According to RPBE, a (114) slab of Fe₃Ni₁₂Ge (space group P4/mmm) (remark: on (114), O next to Fe, H to Fe and Ni) has a barrier to splitting gaseous H2O in RPBE of 0.73 eV, a barrier to splitting adsorbed H2O in RPBE of 0.90 eV and a transition-state energy for splitting H2O in RPBE of 0.735 eV.
According to RPBE, a (102) slab of Ir₂ZnSi (space group P4/mmm) (remark: on (102), O next to Si, H to Ir) has a barrier to splitting gaseous H2O in RPBE of 0.51 eV, a barrier to splitting adsorbed H2O in RPBE of 0.61 eV, a transition-state energy for splitting H2O in RPBE of 0.509 eV and an energy of H2O's fragments side by side in RPBE of -0.69 eV.
At the RPBE level, the (021) surface of LiNiCu2 (space group Cmmm) (remark: on (021), O next to Li, H to Cu and Ni) shows a barrier to splitting gaseous H2O in RPBE of 0.37 eV, a barrier to splitting adsorbed H2O in RPBE of 0.82 eV and a transition-state energy for splitting H2O in RPBE of 0.37 eV.
According to RPBE, a (201) slab of HfTa₂N₄ (space group C2/m) (remark: on (201), with the saddle 0.01 eV below the gas) has a barrier to splitting gaseous H2O in RPBE of 0.00 eV.
At the RPBE level, a (0001) slab of Mn₅Ge₃ (space group P6₃/mcm) (remark: on (0001), next to Mn) shows a barrier to splitting gaseous H2O in RPBE of 0.22 eV, a barrier to splitting adsorbed H2O in RPBE of 0.78 eV, a transition-state energy for splitting H2O in RPBE of 0.22 eV and an energy of H2O's fragments side by side in RPBE of -1.34 eV.
At the RPBE level, a (100) slab of Ba₄Bi₃ (space group I-43d) (remark: on (100), with the saddle 0.26 eV below the gas) shows a barrier to splitting gaseous H2O in RPBE of 0.00 eV.
At the RPBE level, a (0001) slab of Mg₃ZrCu₈ (space group P3m1) (remark: on the Mg side of (0001), O next to Mg, H to Cu) shows a barrier to splitting gaseous H2O in RPBE of 0.26 eV, a barrier to splitting adsorbed H2O in RPBE of 0.67 eV and a transition-state energy for splitting H2O in RPBE of 0.26 eV.
At the RPBE level, a (010) slab of Sc₇As₂Te₂ (space group Imm2) (remark: on the Sc side of (010), with the saddle 0.54 eV below the gas) shows a barrier to splitting gaseous H2O in RPBE of 0.00 eV.
According to RPBE, a (100) slab of Ta₃MnRu₄ (space group P4/mmm) (remark: on the TaMnRu2 side of (100), with the saddle 0.30 eV below the gas) has a barrier to splitting gaseous H2O in RPBE of 0.00 eV.